When Zr3B4N [P-6m2] (spin-orbit: if heavy) is calculated with phonons alone in r²SCAN, at 300 K, the phonon-limited electrical resistivity at 300 K (r2SCAN, including any spin-orbit correction) is 23.67 micro-ohm cm and the electron MFP at 300 K (r²SCAN, incl. SOC correction if any) is 12.0 nm. When NaAgAl3Si [P4/nmm] (spin-orbit: if heavy) is calculated with phonons alone in r²SCAN, at 300 K, the phonon-limited electrical resistivity at 300 K (r2SCAN, including any spin-orbit correction) is 20.73 micro-ohm cm and the electron MFP at 300 K (r²SCAN, incl. SOC correction if any) is 16.4 nm.